bixbyite Y₂O₃, Zr-for-Y substitution paired with a Zr-for-Y substitution, charge -1, spin 1/2, on the Y site with 6 O at a mean 2.28 Å and the Y site with 6 O at a mean 2.28 Å, about C1 symmetry, nucleus: Zr with 6 O at 2.10 to 2.81 Å, part of the defect, 3.49 Å from the atom with the most spin / hybrid DFT (HSE06) (remark: hardly checked against measurements for such a metal; much of the isotropic part may be the PAW potential's error; the isotropic part is numerically unsure by about 3 MHz; the orbital term is left out, and may be large; the isotropic part lacks core polarization) / zirconium-91 principal hyperfine coupling (smallest in magnitude) -1.94 MHz / intermediate-magnitude principal value of the ⁹¹Zr hyperfine tensor -2.66 MHz / ⁹¹Zr principal hyperfine coupling constant of largest magnitude -3.30 MHz
zircon-type ZrSiO₄, P-for-Si substitution paired with a F-for-O substitution, charge -1, spin 1/2, about C1 symmetry, nucleus: Zr with 1 F at 2.10 Å and 7 O at 2.17 to 2.33 Å, 3.47 Å from the atom with the most spin / hybrid DFT (HSE06) (remark: hardly checked against measurements for such a metal; this charge is never the stable one; much of the isotropic part may be the PAW potential's error; the isotropic part is numerically unsure by about 3 MHz; the orbital term is left out, and may be large; the isotropic part lacks core polarization) / zirconium-91 principal hyperfine coupling (smallest in magnitude) 19.0 MHz / intermediate-magnitude principal value of the ⁹¹Zr hyperfine tensor 42.7 MHz / ⁹¹Zr principal hyperfine coupling constant of largest magnitude 48.1 MHz
monoclinic ZrO₂ (space group P2₁/c, no. 14), Be-for-Zr substitution, charge -1, spin 1/2, about C1 symmetry, nucleus: Zr with 7 O at 2.03 to 2.29 Å, 4.25 Å from the atom with the most spin / hybrid DFT (HSE06) (remark: this charge is never the stable one; the isotropic part is numerically unsure by about 3 MHz; the isotropic part lacks core polarization) / zirconium-91 principal hyperfine coupling (smallest in magnitude) -19.8 MHz / intermediate-magnitude principal value of the ⁹¹Zr hyperfine tensor -20.0 MHz / ⁹¹Zr principal hyperfine coupling constant of largest magnitude -36.3 MHz